Formula  Space group  System  Theory  Remark  Result
Y3InAs2Te2  R3m, No. 160  -  r2SCAN meta-GGA  -  percentage area of the main crystallographic form in the equilibrium habit 81 %; Wulff shape flatness 8.67; elongation of the equilibrium morphology 1
Cu3Si  Pmmn, No. 59  -  r2SCAN meta-GGA  31% if the elements aren't told apart  percentage area of the main crystallographic form in the equilibrium habit 18 %
InTa8W6Si14N35  P-6  -  DFT (PBEsol)  -  percentage area of the main crystallographic form in the equilibrium habit 97 %; Wulff shape flatness 48.94; elongation of the equilibrium morphology 1; equilibrium morphology sphericity 0.17
CsRbBa3Mo3Re2O20  C2, No. 5  -  r2SCAN meta-GGA  -  percentage area of the main crystallographic form in the equilibrium habit 72 %
Ta2Se  P4/nmm, No. 129  -  r2SCAN meta-GGA  -  percentage area of the main crystallographic form in the equilibrium habit 90 %; Wulff shape flatness 18.17; elongation of the equilibrium morphology 1
V7Si  I4/mmm, No. 139  -  r2SCAN meta-GGA  30% if the elements aren't told apart  percentage area of the main crystallographic form in the equilibrium habit 16 %
Ba3(O2)4  Pmmm  -  r2SCAN meta-GGA  -  percentage area of the main crystallographic form in the equilibrium habit 80 %; elongation of the equilibrium morphology 1.01
KHf4Zr2N7  R-3m, No. 166  -  r2SCAN meta-GGA  -  percentage area of the main crystallographic form in the equilibrium habit 58 %; elongation of the equilibrium morphology 1; equilibrium morphology sphericity 0.69
Zr7Se8S6  P-3  -  r²SCAN+rVV10  with most of the surface rearranged  percentage area of the main crystallographic form in the equilibrium habit 72 %; elongation of the equilibrium morphology 1
KMo2O4  C2/c, No. 15  -  r2SCAN meta-GGA  -  percentage area of the main crystallographic form in the equilibrium habit 53 %; equilibrium morphology sphericity 0.76
RbSc2Hf5N8  R-3m  face: (1 0 13)  r2SCAN meta-GGA  -  percentage area of the main crystallographic form in the equilibrium habit 72 %; elongation of the equilibrium morphology 1; equilibrium morphology sphericity 0.57; percentage of total facet area from the {1 0 13} form in the equilibrium morphology 28 %
Cs18Br19  P2/m, No. 10  -  r²SCAN+rVV10  -  percentage area of the main crystallographic form in the equilibrium habit 66 %; elongation of the equilibrium morphology 1.23; equilibrium morphology sphericity 0.67; nanoparticle formation energy (size 5 nm) -1.919 eV atom⁻¹
RbHf2Ti3C4O2  P-3m1, No. 164  -  r2SCAN meta-GGA  -  percentage area of the main crystallographic form in the equilibrium habit 79 %; elongation of the equilibrium morphology 1; equilibrium morphology sphericity 0.50; nanoparticle formation energy (size 5 nm) -1.473 eV atom⁻¹
AgAl2O4  P21/m, No. 11  -  r2SCAN meta-GGA  -  percentage area of the main crystallographic form in the equilibrium habit 68 %; elongation of the equilibrium morphology 1.02
Tl3Hf7TaSb4S24  P312, No. 149  -  r2SCAN meta-GGA  -  percentage area of the main crystallographic form in the equilibrium habit 64 %; Wulff shape flatness 4.75; elongation of the equilibrium morphology 1; nanoparticle formation energy (size 5 nm) -1.145 eV atom⁻¹
NaLi7V8B18F2  P3m1  -  r2SCAN meta-GGA  -  percentage area of the main crystallographic form in the equilibrium habit 76 %; elongation of the equilibrium morphology 1; equilibrium morphology sphericity 0.55